Computed values

r2SCAN+D4 gives HgV2O6 [C2/m] a calculated smallest valence-to-conduction band separation at the same k-point of 2.42 eV.
HSE06 hybrid DFT gives rhombohedral AuLuO2 [R-3m, #166] a calculated smallest valence-to-conduction band separation at the same k-point of 3.54 eV, a calculated band-gap energy (incl. SOC) of 3.25 eV, a mass per unit volume of 10.62 g/cm³ and an energy relative to the most stable decomposition products of 31 meV/atom.
r2SCAN meta-GGA predicts that trigonal MgLi2S2 [P-3m1, #164] has a calculated smallest valence-to-conduction band separation at the same k-point of 4.57 eV.
HSE06 hybrid DFT predicts that β-CuN3 has a calculated smallest valence-to-conduction band separation at the same k-point of 3.56 eV. When CuN3 (I41/a) is measured, the band gap is 4.17 eV.
HSE06 hybrid DFT gives monoclinic Bi2Pb4O7 [C2/m, #12] a calculated smallest valence-to-conduction band separation at the same k-point of 2.51 eV.
r2SCAN meta-GGA predicts that trigonal CsGeIO6 [P312, #149] has a calculated smallest valence-to-conduction band separation at the same k-point of 3.56 eV.
HSE06 hybrid DFT gives cubic CdSe [Fm-3m, #225] a calculated smallest valence-to-conduction band separation at the same k-point of 1.80 eV. In the lab, CdSe (α, P63mc) shows a band gap of 1.74 eV (298 K).
HSE06 hybrid DFT predicts that tetragonal AgCsBrCl [P4/nmm, #129] has a calculated smallest valence-to-conduction band separation at the same k-point of 3.86 eV.
r2SCAN meta-GGA predicts that tetragonal SrNa2P4O12 [P4/nbm, #125] has a calculated smallest valence-to-conduction band separation at the same k-point of 6.30 eV.
HSE06 hybrid DFT predicts that rhombohedral HfBa2PoO6 [R-3, #148] has a calculated smallest valence-to-conduction band separation at the same k-point of 4.05 eV, a mass per unit volume of 8.04 g/cm³ and an energy relative to the most stable decomposition products of 30 meV/atom.
HSE06 hybrid DFT predicts that monoclinic NaAsSeS [Cc, #9] has a calculated smallest valence-to-conduction band separation at the same k-point of 1.56 eV.
HSE06 hybrid DFT predicts that monoclinic PaTlOCl4 [C2/m, #12] has a calculated smallest valence-to-conduction band separation at the same k-point of 4.03 eV.
HSE06 hybrid DFT predicts that tetragonal Be10P2Se7 [I-4m2, #119] has a calculated smallest valence-to-conduction band separation at the same k-point of 2.12 eV.
HSE06 hybrid DFT predicts that LiPN2 [I-42d] has a calculated smallest valence-to-conduction band separation at the same k-point of 6.05 eV and a mass per unit volume of 2.96 g/cm³.
HSE06 hybrid DFT gives rhombohedral MgSrGe2O6 [R3, #146] a calculated smallest valence-to-conduction band separation at the same k-point of 5.30 eV, a mass per unit volume of 5.32 g/cm³ and an energy relative to the most stable decomposition products of 152 meV/atom.
HSE06 hybrid DFT predicts that tetragonal PtK2Br4 [P4/mmm, #123] has a calculated smallest valence-to-conduction band separation at the same k-point of 2.76 eV.